crystal & space group & functional & calculated direct band gap [eV] \\
\hline
Ag2MgSnS3Se & Cm & GW (G₀W₀@HSE06) & 1.833 \\
PtSe₂ (platinum diselenide) & Fd3̄m & DFT-r2SCAN & 1.153 \\